DFT results

Crystal, System, Method, Remark, Result
amorphous indium gallium zinc oxide with an atomic ratio of In:Ga:Zn = 2:1:1, "O atom (bonded to 2 In and 2 Zn; to 3 In and 1 Zn without the defect; 3.01 Å from the defect) at an O vacancy holding two H (charge 0; as two H on metals; the missing O was bonded to 3 In and 1 Zn; nearest metals In at 2.0 Å, In at 2.2 Å, In at 2.3 Å, Zn at 3.1 Å and Ga at 3.6 Å)", r²SCAN, not checked against measurements; a learned potential made the glass; with the core hole its sign may differ, initial-state O 1s binding-energy shift (relative to its element's mean in the defect-free film) 0.04 eV; initial-state O 1s binding-energy shift (relative to the same atom without the defect) 0.27 eV
gas-phase reaction Hf(NHMe)(OMe)3 → HfH(OMe)3 + HN=CH2, -, ωB97M-V//PBE0-D3(BJ), not checked against measurements; the saddle lies below the separated products, activation enthalpy at 298 K (one step) 176.3 kJ/mol; Gibbs energy of activation at 298 K and 1 bar (one step) 185 kJ/mol; Gibbs energy of activation at 500 K and 1 bar (one step) 188 kJ/mol; Gibbs energy of activation at 700 K and 1 bar (one step) 191 kJ/mol
V_O+H complex in a-InGaO with In:Ga = 2:1, "H bound to a pair of In atoms at distances of 1.88 and 1.93 Å, q = 0, no O closer to H than the one at 2.80 Å", r²SCAN, a learned potential made the glass, Bader charge of H -0.45 e
gas-phase dissociation MoO2(OEt) → MoO2 + OEt, -, ωB97M-V//ωB97X-D3(BJ), not checked against measurements; a structure keeps a stray imaginary mode, bond dissociation energy at 0 K 4.39 eV
an isolated pair of neutral Cl and Ti atoms, "lowest electronic state found, positive if the Ti end is positive", scalar-relativistic r2SCAN, -, dipole moment (1.8 Å apart) 1.64 D; dipole moment (2 Å apart) 2.52 D
"hydroxylated monoclinic ZrO2(-111), with 4.5 bridging OH per nm²", "surface Zr atom (bonded to 6 O, and to Cl of the adsorbate; 1.5 Å below the adsorbate-free surface's top heavy atom; one of 2 alike) beside the adsorbed product of the step O-H* + HfCl4 → O-HfCl3* + HCl, coverage 0.75 per nm²", PBEsol ΔSCF on r2SCAN+rVV10 geometries, "its lab check passed, but had no case like this; its calibration, in a metal, may not carry over; the product may have lower forms; less sure for a transition metal in a compound", "core-level Zr 3d5/2 binding energy (from the vacuum level of the adsorbate-free surface, calibrated to one measured line) 185.65 eV"
gas-phase oxygen atom transfer reaction WOF4 + CO → WF4 + CO2, -, PBE0-D3(BJ)//ωB97X-D3(BJ), "the same calculation in ωB97M-V missed its lab check on activation energies; part of the path wasn't followed, so the barrier may be higher; a far lower saddle may exist", "transition-state enthalpy at 298 K (relative to the separated reactants, singlet path) 138.7 kJ/mol"
"(Sc + F)-doped rutile TiO2 (8-f.u. cell, 2 Ti replaced with Sc, 2 O replaced with F)", "most stable of the configurations tested, unstressed P1 structure, axes as in ideal rutile with a ≤ b", r2SCAN+rVV10, not checked against measurements; undoped rutile TiO2 comes out much too soft; includes local shifts around the defects, mean polar displacement of Ti along a 0.026 Å; mean polar displacement of Ti along b 0.022 Å; mean polar displacement of Ti along c 0.103 Å